Simulation summary

ZnB4Sb3 (#2) was studied in r2SCAN+rVV10, where its enthalpy of formation equals 0.03 eV atom⁻¹. AlNaTe2 (#23) was studied in r²SCAN, where its enthalpy of formation equals -0.79 eV atom⁻¹. Within r2SCAN+rVV10, AgLaSb2O5 (#2) is found to have an enthalpy of formation of -1.86 eV atom⁻¹. Within LAK, CaSrSi (#216) is found to have an enthalpy of formation of -0.42 eV atom⁻¹.